According to HSE, SrFeRhAs₂ (space group C2) (remark: doubtful: it includes the strain energy of another functional's geometry) has a total energy with respect to the I4̄m2-ordered phase of -24.45 meV per atom.
At the r²SCAN level, Na₂HgSiS₃Se (space group Cm) shows a CBM effective mass of 0.24 m_e.
At the GGA-PBEsol level, Cu₂MnTiS₄ (space group Fmm2) (constrained to the Cu₂MnZrS₄ lattice) shows a net magnetization of 0.00 μ_B/atom.
According to MACE-MPA-0 (machine-learned potential), Hg₂Pb₃S₄Se (space group I4̄m2) has a ΔEf of -0.25 eV/atom.